DFT results

GeTe2 in Pa-3 by DFT (PBEsol) => volume per atom 29.4 Å3/atom
Ti2TaSn in P42/mmc, under biaxial strain of -1% in the (001) plane by DFT (PBEsol) => volume per atom 17.4 Å3/atom